First-principles data

OH-terminated α-cristobalite SiO2(101) (single silanols, 4.9 OH/nm²), reaction Ru(tmm)(CO)3 → Ru(tmm)(CO)2* + CO (Ru(tmm)(CO)3 = tricarbonyl(trimethylenemethane)ruthenium) at a full inhibitor layer of (dimethylamino)trimethylsilane (bound by SiMe3(NMe2) + H* → SiC3H9* + C2H7N; 2.5 per nm²), less one molecule per cell,, surface cell area 1.63 nm² by HSE06-D3(BJ)//r²SCAN+rVV10 (remark: not checked against measurements) => transition-state energy (relative to the separated reactants) 1.16 eV, activation barrier (from the adsorbed state) 1.93 eV, shift of the transition-state energy by the inhibitor (inhibited less uninhibited surface, each at its best site) 0.08 eV, reaction energy (from the separated reactants to the adsorbed products) 0.71 eV, reaction energy (from the separated reactants to the separated products) 0.98 eV
TiN(100) (clean surface), reaction Ru(EtCp)(NC4H4) → C11H12NRu* + H* (by C-H scission, with the H going to the surface's N; Ru(EtCp)(NC4H4) = (ethylcyclopentadienyl)(pyrrolyl)ruthenium), surface cell area 1.16 nm² by r²SCAN+rVV10 (remark: this method missed its lab check on barriers; crowded by its periodic images) => transition-state energy (relative to the separated reactants) -0.65 eV
Mo(110)-(2×1)-O (0.5 ML, threefold hollow sites), reaction MoO2Cl2 → MoO2Cl* + Cl* at a full inhibitor layer of (dimethylamino)trimethylsilane (bound by SiMe3(NMe2) → SiC3H9* + C2H6N*; 1.1 per nm²), surface cell area 1.82 nm² by rev-vdW-DF2//r²SCAN+rVV10 (remark: not checked against measurements; from a constrained structure, not a true saddle; the inhibitors move aside, over an unknown barrier) => transition-state energy (relative to the separated reactants) -1.94 eV, activation barrier (from the adsorbed state) 0.15 eV, shift of the transition-state energy by the inhibitor (inhibited less uninhibited surface, each at its best site) -0.24 eV
W(110)-(2×1)-O (0.5 ML, threefold hollow sites), reaction MoO2Cl2 → MoO2Cl* + Cl* at a full inhibitor layer of (dimethylamino)trimethylsilane (bound by SiMe3(NMe2) → SiC3H9* + C2H6N*; 1.2 per nm²), 1.70 nm² periodic slab, gas held at 10 Pa by transition-state theory on optB88-vdW//r²SCAN+rVV10 (remark: not checked against measurements; an unconfirmed saddle; the product can fall back, so it assumes a further step that takes 1 s; with estimated vibrations) => log10 of the net rate per site in s⁻¹, ignoring competing reactions (250 °C) 1.3, log10 of the net rate per site in s⁻¹, ignoring competing reactions (400 °C) 0.2, log10 of the net rate per site in s⁻¹, ignoring competing reactions (550 °C) -2.3
hydroxylated monoclinic HfO2(-111), with 2.3 terminal OH and 2.3 bridging OH per nm², reaction [C4H9S]* + MoO2Cl2 → Cl* + [C4H9S]MoO2Cl at a full inhibitor layer of butanethiol (bound by BuSH + OH* → C4H9S* + H2O; 3.8 per nm²), 1.31 nm² cell, gas at 10 Pa by transition-state theory on rev-vdW-DF2//r²SCAN+rVV10 (remark: not checked against measurements; in the adsorbed product the ligand only bridges to the surface; with estimated vibrations) => Arrhenius activation energy of desorption of the gaseous product (400 °C) 1.20 eV, log10 of the rate constant of desorption of the gaseous product in s⁻¹ (400 °C) 9.7
clean Ru(0001) surface, reaction Ru(tmm)(CO)3 → Ru(tmm)(CO)2* + CO* (Ru(tmm)(CO)3 = tricarbonyl(trimethylenemethane)ruthenium) at a full inhibitor layer of p-toluidine (bound by toluidine → C7H8N* + ½ H2; 1.9 per nm²), 1.57 nm² periodic slab, gas held at 10 Pa by transition-state theory on r²SCAN+rVV10 (remark: not checked against measurements; from a constrained structure, not a true saddle; the inhibitors move aside, over an unknown barrier; the top may be a constrained point on the way into the layer; with estimated vibrations) => log10 of the prefactor of the reaction from the adsorbed state in s⁻¹ (250 °C) 12.1, log10 of the rate constant of the reaction from the adsorbed state in s⁻¹ (250 °C) -1.2
β-Si3N4(0001) with 6.0 OH and 6.0 NH per nm², carrying the product of O-H* + RuCp2 → O-Ru(C5H5)* + CpH, reaction Ru(C5H5)* + H2 → RuH(C5H5)* + H* (with that H on an atom that held the fragment), surface cell area 1.50 nm² by rev-vdW-DF2//r²SCAN+rVV10 (remark: not checked against measurements; a higher saddle may lie on the way; an unconfirmed saddle; the slab has a lower form) => activation barrier (from the adsorbed state) 1.05 eV, transition-state energy (relative to the separated reactants) 0.55 eV
non-crystalline Al2O3 with 7.2 surface OH groups per square nanometer, MoO2Cl2 adsorbed on a full inhibitor layer of (dimethylamino)dimethyl(octyl)silane (bound by SiMe2(nOct)(NMe2) + H* → SiC10H23* + C2H7N; 2.7 per nm²), surface cell area 1.11 nm² by transition-state theory on HSE06-D3(BJ)//r²SCAN+rVV10 (remark: not checked against measurements; one patch of a glass that a learned potential made; the slab has a lower form; with estimated vibrations) => Arrhenius activation energy of molecular desorption (400 °C) 0.62 eV, log10 of the rate constant of molecular desorption in s⁻¹ (250 °C) 10.4, log10 of the rate constant of molecular desorption in s⁻¹ (400 °C) 11.8, log10 of the rate constant of molecular desorption in s⁻¹ (550 °C) 12.6
clean Cu(111) surface, reaction C2H5S2* → C2H5S* + S* at a full inhibitor layer of 1,2-ethanedithiol (bound by ethanedithiol → C2H5S2* + ½ H2; 6.1 per nm²), surface cell area 1.48 nm² by transition-state theory on optB88-vdW//r²SCAN+rVV10 (remark: r2SCAN+rVV10 missed its lab check on layers' densities and losses; a surface atom is also pulled from its site; the product can fall back, so it assumes a further step that takes 1 s; the products may lie far above their lowest places; with estimated vibrations) => log10 of the net rate per site in s⁻¹, ignoring competing reactions (150 °C) -6.1, log10 of the net rate per site in s⁻¹, ignoring competing reactions (250 °C) -5.0, log10 of the net rate per site in s⁻¹, ignoring competing reactions (350 °C) -4.2, log10 of the net rate per site in s⁻¹, ignoring competing reactions (450 °C) -3.7